- amorphous SiO2 of low density, reaction Si-O + H2 → Si-H + H-O of one molecule with one Si-O bond, at one 1.61 Å bond picked as typical, with the attacked Si bonded to 4 O, and the leaving O to 2 Si at an angle of 125° to the bond, with the molecule beside it, before it reacts: r2SCAN+rVV10 (remark: the glass is a bond-switching model) internuclear distance r between the attacked silicon and the leaving oxygen 1.61 angstrom, distance between the attacked Si and the attacking H of the molecule 3.54 angstrom, H–H separation between the attacking and transferring atoms of the molecule 0.74 angstrom, interatomic distance between the departing O and the migrating H 4.57 angstrom